* cyclopentadienyl adsorbates on tungsten (110), 1.78 nm² cell: RPBE//rev-vdW-DF2 (remark: not checked against measurements) E<sub>f</sub> per adsorbate at 0.6 nm⁻² (average, referenced to CH<sub>4</sub>(g) and H<sub>2</sub>(g)) 5.31 eV, E<sub>f</sub> per adsorbate at 1.1 nm⁻² (average, referenced to CH<sub>4</sub>(g) and H<sub>2</sub>(g)) 5.37 eV, E<sub>f</sub> per adsorbate at 1.7 nm⁻² (average, referenced to CH<sub>4</sub>(g) and H<sub>2</sub>(g)) 5.41 eV, E<sub>f</sub> per adsorbate at 2.2 nm⁻² (average, referenced to CH<sub>4</sub>(g) and H<sub>2</sub>(g)) 5.46 eV, E<sub>f</sub> per adsorbate at 2.8 nm⁻² (average, referenced to CH<sub>4</sub>(g) and H<sub>2</sub>(g)) 5.55 eV, E<sub>f</sub> per adsorbate at 3.4 nm⁻² (average, referenced to CH<sub>4</sub>(g) and H<sub>2</sub>(g)) 5.84 eV
* CoH(PF<sub>2</sub>)(PF<sub>3</sub>)(a) → CoH(PF<sub>3</sub>)(a) + PF<sub>2</sub>(a), CoAl(110), Al/Co termination: harmonic transition-state theory on rev-vdW-DF2 (remark: this method missed its lab check on barriers; a ligand is bound by another atom than usual; the program warned about an electronic state) lg(k<sub>rev</sub>/s⁻¹) at 300 °C, site-normalised, unit coverages 6.9
* bond scission of adsorbed COH that gives CO* and H* on iridium (111): rev-vdW-DF2 breaking O-H bond distance at the TS 1.33 Å, transition-state imaginary-mode wavenumber with immobile slab atoms, sign dropped 1688 1/cm, q<sub>Bader</sub>(ads) at the TS -0.22 e, ZPE correction to the forward barrier -0.17 eV
* the gas-phase ion-pair formation e⁻ + SiCl2I2 → SiCl2I⁺ + I⁻ + e⁻: B2GP-PLYP-D3(BJ)//ωB97X-D3(BJ) (remark: not checked against measurements) minimum energy thermochemically required for the reaction at 0 K 7.62 eV
* gas-phase reaction RuCpEt(CO)2 + NH3 → RuCp(NH2)(CO)2 + C2H6: transition-state theory on ωB97M(2)//PBE0-D3(BJ) (remark: not checked against measurements; the barrier from the reactants' complex may be much higher) lg(k′/s⁻¹) at 200 °C and 100 Pa coreactant partial pressure, pseudo-first-order -25.7, lg(k′/s⁻¹) at 300 °C and 100 Pa coreactant partial pressure, pseudo-first-order -20.7, lg(k′/s⁻¹) at 400 °C and 100 Pa coreactant partial pressure, pseudo-first-order -17.2
* α-Al<sub>2</sub>O<sub>3</sub> (R-3c, rhombohedral), aluminum-site osmium (OsAl), net spin 2 μB at charge +3 and 3 μB at charge +2: HISS (remark: such values missed their lab check) lattice relaxation energy in charge state +3, starting from the relaxed structure of charge state +2 1.10 eV, dimensionless Huang–Rhys coupling constant S for the defect relaxing in charge state +3 from its charge +2 geometry 14, effective vibrational quantum ħΩ at charge +3 along the generalized coordinate Q between charge states +3 and +2 70 meV, lattice relaxation energy in charge state +2, starting from the relaxed structure of charge state +3 1.23 eV, dimensionless Huang–Rhys coupling constant S for the defect relaxing in charge state +2 from its charge +3 geometry 15, effective vibrational quantum ħΩ at charge +2 along the generalized coordinate Q between charge states +3 and +2 72 meV
* reaction Rh(hfac)(CO)2(g) + 1/2 BH3(g) → Rh(s) + 1/2 BH2OC(CF3)(CHC(CF3)(O))(g) + 1/2 Hhfac(g) + 2 CO(g), Hhfac: hexafluoroacetylacetone (enol), hfac: hexafluoroacetylacetonate: rev-vdW-DF2 (remark: this method missed its lab check, putting depositions too far uphill) reaction energy without zero-point or thermal corrections 0.38 eV, Δ<sub>r</sub>G at 200 °C, p<sub>i</sub> = 1 bar for every gas -0.71 eV, Δ<sub>r</sub>G at 300 °C, p<sub>i</sub> = 1 bar for every gas -0.92 eV, Δ<sub>r</sub>G at 400 °C, p<sub>i</sub> = 1 bar for every gas -1.13 eV
* gas-phase reaction Cd(NEt2)2 → CdH(NEt2) + EtN=CHMe: transition-state theory on r2SCAN-D4//PBE0-D3(BJ) (remark: not checked against measurements) log10(k∞/s⁻¹) at 200 °C -5.2, log10(k∞/s⁻¹) at 300 °C -1.9, log10(k∞/s⁻¹) at 400 °C 0.3
* amorphous SiO2 of ordinary density, built by bond switching, one N2 molecule, at one cell's lowest site, centred 2.82 Å from the nearest atom of the undisturbed glass, closest contact N to O 2.89 Å: r2SCAN+rVV10 (remark: not checked against measurements; the glass is a bond-switching model) incorporation energy E<sub>inc</sub> (free-gas reference, negative means bound) -0.27 eV, zero-point energy (ZPE) contribution to the energy of solution 0.03 eV
* amorphous InGaZnO4 of low density (5.24 g/cm³), In atom (bonded to 5 O at 2.08 to 2.16 Å), defect-free, quenched sample 4: LAK on r2SCAN geometries (remark: such values missed their lab check, which had only other elements; a learned potential made the glass) C_Q(¹¹⁵In) 115 MHz
* amorphous HfO<sub>2</sub> with 6.7 F/nm², reaction Hf* + F* + HI(g) → HfI* + HF(g) at a top Hf atom (originally bonded to 5 F and 1 O), 1.19 nm² cell: RPBE//r2SCAN+rVV10 (remark: not checked against measurements; one patch of a glass that a learned potential made; the surface is metastable, as it has a lower form) reaction energy for uptake of the ligand 0.53 eV
* a parallel bilayer of MoS2 in AbA BcB stacking, under a vertical pressure of 8 GPa, sites lettered from the bottom, anions in capitals: optB86b-vdW (remark: not checked against measurements) electrostatic potential jump from the vacuum below to the vacuum above -142.0 mV, rigid-layer shear (C) mode frequency 42.4 1/cm, LB mode frequency (rigid-layer approximation) 72.5 1/cm, valence band splitting at the K point (top two bands) 164 meV, change in average atomic-site electrostatic potential from the bottom layer to the top layer -137.8 mV